Computed values

1. Rb2MgI4 [I4/mmm]: r2SCAN lattice constant a 5.817 Å, lattice constant c 18.23 Å, density 3.785 g/cm³, mean distance to the nearest neighbour 3.127 Å, mean distance from I to its nearest neighbour 2.917 Å